Calculations on an O atom (neighbours In at 2.06 Å (which has 5 O), In at 2.09 Å (5 O), In at 2.13 Å (5 O)) in indium zinc oxide (amorphous, 2 In per 1 Zn) (undefected host, quenched structure no. 8, broadening width 1 eV, energies corrected to reproduce the experimental peak in ZnO) with r2SCAN with a full core hole (remark: not checked against measurements; a learned potential made the glass) yield a maximum cross-section σ_max of the 1st of 3 O K-edge absorption peaks of 1.05 Mb, an oxygen K-edge photoabsorption cross section at peak 2 of 3 of 0.80 Mb and a peak absorption cross section σ_peak at the oxygen K edge (3rd peak out of 3) of 0.74 Mb. Calculations on an O atom (neighbours Zn at 1.90 Å (which has 4 O), Zn at 2.01 Å (4 O), Zn at 2.02 Å (4 O), In at 2.08 Å (5 O); 2.39 Å from the defect) at an O vacancy (charge +2; the missing O was bonded to 2 In and 2 Zn; nearest metals Zn at 2.1 Å, Zn at 2.5 Å, In at 2.5 Å, Zn at 2.9 Å and In at 2.9 Å) in indium zinc oxide (amorphous, 1 In per 3 Zn) (convolved with a 1 eV broadening function, energies calibrated on the observed peak of ZnO) with LAK with a full core hole on r2SCAN geometries (remark: not checked against measurements; a learned potential made the glass; includes a lasting rearrangement of the glass) yield a maximum cross-section σ_max of the 1st of 3 O K-edge absorption peaks of 0.80 Mb, an oxygen K-edge photoabsorption cross section at peak 2 of 3 of 0.89 Mb and a peak absorption cross section σ_peak at the oxygen K edge (3rd peak out of 3) of 0.47 Mb.